DFT results

According to DFT (r2SCAN), oxygen interstitial (O_i) in a-In-Ga-Zn-O with In:Ga:Zn = 2:1:2 (site whose relaxed q = 0 state is a peroxy group, bonds in Å: first O to Ga 1.88 and In 2.24, second O to In 2.19 and 2.24) (remark: a learned potential made the glass; not checked against measurements, and a related check on crystals missed; a single hole may be bound too weakly; one site in one model; includes a lasting rearrangement of the glass; a lower form of another sort isn't counted) has an Ec − ε(0/-) of 0.46 eV, an Ec − ε(-/2-) of 0.96 eV, an ε(0/-) − Ev of 0.70 eV and an ε(-/2-) − Ev of 0.19 eV.

At the DFT-PBEsol level, Ti grain-boundary diffusion in fcc Ir along the Σ5 (310)[001] symmetric tilt boundary (remark: the same calculation in r2SCAN missed its lab check) shows an energy difference between substitutional Ti and the most stable state of Ti there of 0.00 eV, an energy difference between the substitutional Ti–vacancy pair on Ir sites and the most stable state of Ti there of 1.65 eV and an energy of the Ti interstitial/interstitialcy relative to the lowest-energy Ti configuration there of 1.54 eV.